First-principles data

formula & symmetry & method & result \\
\hline
Mg7NiO8 & P4/mmm & r2SCAN+U shifted to the HSE06 gap & refractive index at long wavelengths 1.74; electronic permittivity 3.02; refractive index at 589 nm 1.76; birefringence at long wavelengths 0.018; birefringence at 589 nm 0.022; Abbe number 52 \\
KInP$_{2}$O$_{7}$ & P2$_{1}$/c & r2SCAN + spin-orbit coupling & valence spin splitting 0.00 meV; valence spin splitting coefficient α 0.00 eV Å; conduction spin splitting 0.00 meV; conduction spin splitting coefficient α 0.00 eV Å \\